Simulation summary

| compound | symmetry | system | method | remark | ⁶⁹Ga quadrupolar coupling constant C_Q [MHz] |
|---|---|---|---|---|---|
| β-Ga2O3 | C2/m | Be on Ga's site next to Cl on O's site, charge +1, spin 1/2, on the Ga site with 4 O at a mean 1.84 Å and the O site with 3 Ga at a mean 1.91 Å, about C1 symmetry, nucleus: Ga with 4 O at 1.82 to 1.94 Å, 1.94 Å from the atom with the most spin | PBEsol on HSE06 geometries | the sign means little, as η is near 1 | 25.5 |